Simulation summary

Q: What does LAK give for Pb substituting for Hf in HfSiS (space group P4/nmm, #129) (-1% biaxial strain in the (001) plane, 1/8 doping) (remark: doubtful: it includes the strain energy of another functional's geometry)?
A: The substitution energy is 5.63 eV.

Q: What does PBE give for Ga substituting for Si (next to 1 Mo, 5 Si and 4 W) in ordered W0.75Mo0.25Si2 (space group Cmmm, #65) (1-in-24 replacement)?
A: The substitution energy is 0.57 eV.

Q: What does PBE give for F substituting for O in rock-salt ZnO (1-in-16 replacement)?
A: The substitution energy is 0.10 eV.

Q: What does r2SCAN give for vanadium substituting for Hf (next to 4 N and 2 O) in Hf5N5O2 (space group C2/m, #12) (1-in-15 replacement) (remark: doubtful: it includes the strain energy of another functional's geometry)?
A: The substitution energy is 1.73 eV.

Task: estimate the SevenNet-0+D3(BJ) (machine-learned potential) result for Hg substituting for Sc in ScIn3N4 (space group Pm-3m) (1 in 4).
Answer: substitution energy 5.74 eV

Task: estimate the PBE+D3(BJ) result for P substituting for Se (site 2 of 4) in ordered W0.5Mo0.5Se2 (space group P-3m1, #164) (1-in-24 replacement).
Answer: substitution energy 1.15 eV

Task: estimate the rSCAN result for Te substituting for S in PtSnS (space group P213) (1 in 8) (remark: doubtful: it includes the strain energy of another functional's geometry).
Answer: substitution energy 0.91 eV

Q: What does PBE give for Pb substituting for Sb in CaMn2Sb2 (space group P-3m1) (1 in 12)?
A: The substitution energy is 1.33 eV.

Task: estimate the r2SCAN+rVV10 result for Ni substituting for Pd (site 2 of 3) in Pd4Y3 (space group R-3, #148) (1-in-16 replacement).
Answer: substitution energy 1.27 eV

Task: estimate the PET-OMat-S (machine-learned potential) result for In substituting for Si (next to 3 Ge, 2 Si and 5 W) in W3GeSi5 (space group Fmm2, #42) (1-in-15 replacement).
Answer: substitution energy 2.32 eV

Q: What does r2SCAN+SOC give for Ga substituting for Si (next to 2 Si and 2 Sn) in SnSi3 (space group P-4m2) (1 in 24) (remark: doubtful: it includes the strain energy of another functional's geometry)?
A: The substitution energy is 0.10 eV.

Task: estimate the PBE result for Hf substituting for Nb (site 1 of 2) in VNb2Ta3C3 (space group P3m1, #156) (1-in-8 replacement) (remark: doubtful: it includes the strain energy of another functional's geometry).
Answer: substitution energy -0.05 eV

Task: estimate the PET-OMat-S+D3(BJ) (machine-learned potential) result for Cl substituting for S (next to 3 In) in InGa3Se2S2 (space group P3m1) (1 in 8).
Answer: substitution energy -0.06 eV

Task: estimate the PET-OMat-S (machine-learned potential) result for As substituting for Te (next to 3 W) in NbWTe4 (space group P-6m2) (1 in 16) (remark: doubtful: it includes the strain energy of another functional's geometry).
Answer: substitution energy 0.57 eV

Q: What does PBE+D3(BJ) give for Nb substituting for Ti in TiHf2Se6 (space group P-3m1, #164) (1-in-4 replacement)?
A: The substitution energy is 1.00 eV.

Task: estimate the LDA result for W substituting for Nb in NbTaO5 (space group Pm, #6) (1-in-4 replacement) (remark: doubtful: it includes the strain energy of another functional's geometry).
Answer: substitution energy 2.06 eV